Simulation summary

DFT (r2SCAN) run on Mg-Pd-In compound Mg₄PdIn₃ in P4/mmm finished: width of the hyperbolic region = 0.00 eV, avg. Im ε_inter for λ from 800 to 2500 nm = 50
DFT (r2SCAN) run on silver tin selenide (Ag₅SnSe₆) in C2/m finished: width of the hyperbolic region = 0.00 eV, avg. Im ε_inter for λ from 800 to 2500 nm = 30
DFT (r2SCAN) run on La-Ir-Pd-In compound La₂IrPd₃In₂ in P3m1 finished: width of the hyperbolic region = 0.00 eV, avg. Im ε_inter for λ from 800 to 2500 nm = 39
DFT (r2SCAN) run on V-Mo compound V₂Mo in I4/mmm finished: width of the hyperbolic region = 0.00 eV, avg. Im ε_inter for λ from 800 to 2500 nm = 42
DFT (r2SCAN) run on Fe-Co-Ni compound FeCo₂Ni in Cmme finished: width of the hyperbolic region = 0.00 eV, avg. Im ε_inter for λ from 800 to 2500 nm = 31
DFT (r2SCAN) run on Sc-Mg-Ni compound Sc₂MgNi₂ in P4/mbm finished: width of the hyperbolic region = 0.00 eV, avg. Im ε_inter for λ from 800 to 2500 nm = 42
DFT (r2SCAN) run on Sc-Au-Zn compound ScAu₃Zn₂ in P3̄m1 finished: width of the hyperbolic region = 0.00 eV, avg. Im ε_inter for λ from 800 to 2500 nm = 54
DFT (r2SCAN) run on Y-Zr-Pd-Al compound YZrPd₄Al₂ in P6̄m2 finished: width of the hyperbolic region = 0.00 eV, avg. Im ε_inter for λ from 800 to 2500 nm = 26